Simulation summary

We ran r²SCAN molecular dynamics on one impact of a neutral 50 eV Ar atom on β-Si$_3$N$_4$(0001) terminated by 6.0 NH$_2$ and 6.0 NH per nm², dosed with 5.3 HCl per nm² (incident along the normal, aimed at a point 0.1 Å from the highest Si atom, on a line that passes 1.22 Å from H 4.1 Å above the top and 0.33 Å from H 3.1 Å above the top, slab at 0 K, depths below the host's highest atom, negative above it) (remark: the total energy wasn't well conserved; one trajectory, not a mean) and found that its kinetic energy of the projectile at t = 0.8 fs is 50.01 eV, its kinetic energy of the projectile at t = 5 fs is 49.97 eV, its kinetic energy of the projectile at t = 9.2 fs is 49.33 eV, its kinetic energy of the projectile at t = 13.4 fs is 45.53 eV, its kinetic energy of the projectile at t = 17.7 fs is 34.93 eV and its kinetic energy of the projectile at t = 18.6 fs is 32.62 eV.
When one impact of a neutral 50 eV Ar atom on SiO$_2$ (α-cristobalite) (101) with 2.4 (CH3)3SiO– and 2.4 OH per nm² (incident along the normal, on a line that passes 1.79 Å from H 0.4 Å above the top and 1.19 Å from H 0.1 Å below the top, slab at 0 K, depths below the host's highest atom, negative above it) is calculated with r²SCAN molecular dynamics (remark: one trajectory, not a mean), the kinetic energy of the projectile at t = 423 fs is 0.07 eV.
We ran r²SCAN molecular dynamics on one impact of a neutral 50 eV Ar atom on Mo(110), with half a layer of O in threefold hollows (2×1) (incident along the normal, on a line that passes 0.72 Å from O 1.1 Å above the top and 0.97 Å from Mo 0.1 Å below the top, slab at 0 K, depths below the host's highest atom, negative above it) (remark: one trajectory, not a mean) and found that its kinetic energy of the projectile at t = 0.8 fs is 50.01 eV, its kinetic energy of the projectile at t = 5 fs is 49.84 eV, its kinetic energy of the projectile at t = 9.2 fs is 48.28 eV, its kinetic energy of the projectile at t = 13.6 fs is 40.77 eV, its kinetic energy of the projectile at t = 18.5 fs is 28.04 eV and its kinetic energy of the projectile at t = 26 fs is 4.97 eV.
When one impact of a neutral 25 eV Ar atom on clean Cu(111) dosed with 9.1 Cl atoms per nm² (incident along the normal, aimed at a point 0.1 Å from the highest Cu atom, on a line that passes 1.83 Å from Cl 1.6 Å above the top and 1.97 Å from Cl 1.6 Å above the top, slab at 0 K, depths below the host's highest atom, negative above it) is calculated with r²SCAN molecular dynamics (remark: one trajectory, not a mean), the kinetic energy of the projectile at t = 81.1 fs is 0.80 eV, the kinetic energy of the projectile at t = 114.7 fs is 0.87 eV, the kinetic energy of the projectile at t = 145.1 fs is 0.89 eV, the kinetic energy of the projectile at t = 176.4 fs is 0.90 eV and the kinetic energy of the projectile at t = 207.6 fs is 0.89 eV.